DFT results

GaAl2As3 [P3m1], neutral Al vacancy (site 1 of 2), under +1% of biaxial strain in the (0001) plane ({111} on the underlying cubic axes), 54-atom cell
functional: GGA-PBEsol
remark: doubtful
calculated widest band gap in the vicinity of the Fermi level: 0.770 eV

GeBi2S2Te2 [R3m, rhombohedral], atomically thin sheet, 1L
functional: rev-vdW-DF2
remark: doubtful: the gap is so narrow that the bands may be crossed or inverted
calculated min. direct gap: 0.340 eV